Simulation summary

Crystal  System  Theory  Remark  ΔEB(O 1s) with respect to the pristine-film O average [eV]
reduced-density amorphous InGaZnO₄ (ρ = 4.75 g cm⁻³)  O atom (neighbours Ga at 1.87 Å (which has 4 O), In at 2.09 Å (5 O), In at 2.21 Å (5 O), In at 2.54 Å (4 O); 2.4 Å from the defect) at an O vacancy (charge 0; the missing O was bonded to 2 In and 1 Ga; nearest metals Ga at 1.9 Å, In at 1.9 Å, In at 2.4 Å, Zn at 3.3 Å and Zn at 3.4 Å)  HSE06 ΔSCF on r2SCAN geometries  not checked against measurements; a learned potential made the glass; the structure isn't a minimum in HSE06  0.59